DFT results

compound & space group & system & method & vacuum work function [eV] \\
\hline
GeSiC(010) surface & #8 & 5.0 Å film & optB88-vdW & 4.73 \\